Calculated properties

Eu3Cu2Zn2P4 (P-3m1, no. 164) was studied in DFT-PBEsol, where its near-Fermi-level density of states (DOS, window half-width ≈ 0.4 eV) equals 1.746 states/eV per atom, its spin polarization ratio near the Fermi energy equals 94.56 % and its maximum local spin moment equals 6.768 μB. Within DFT-HSE06, Zn substituting for Ga (site 1 of 3) in Sr2Au3Ga4Sb (C222) (1 in 12) is found to have a near-Fermi-level density of states (DOS, window half-width ≈ 0.4 eV) of 0.341 states/eV per atom. Ge substituting for Ga (site 1 of 3) in Sr2Ir3AuGa4 (C222) (1 in 12) was studied in DFT-PBEsol, where its near-Fermi-level density of states (DOS, window half-width ≈ 0.4 eV) equals 0.488 states/eV per atom. Within DFT-r2SCAN, Cu substituting for Fe in Mn2Fe2CoNi11 (Pmmm, no. 47) (substitution level 1/4) is found to have a near-Fermi-level density of states (DOS, window half-width ≈ 0.4 eV) of 0.626 states/eV per atom, a spin polarization ratio near the Fermi energy of -47.28 %, a total spin magnetic moment of the cell of 40.95 μB and a maximum local spin moment of 3.470 μB.